orthorhombic Mg8AuAl2 [Immm, #71] by r2SCAN meta-GGA → width of hyperbolic range 0.00 eV, mean interband ε2 from 800 to 2500 nm 47